First-principles data

HSE06 hybrid DFT predicts that MgSiO₃ ilmenite (+3% biaxial strain in (11-20), no Poisson relaxation) has a mean distance to the nearest neighbour of 1.831 Å, a shortest distance from Si to its first shell of neighbours of 1.773 Å and a longest distance from Si to its first shell of neighbours of 1.846 Å.